Simulation summary

Formula; System; Theory; Remark; Result
InP; Ni_i diffusion, singly positive, unpaired electrons: 1; r2SCAN meta-GGA; -; migration barrier for 3D diffusion 0.73 eV
bixbyite In2O3; La_i diffusion, triply positive; r2SCAN meta-GGA; this method missed its lab check; activation energy for 3D migration 2.27 eV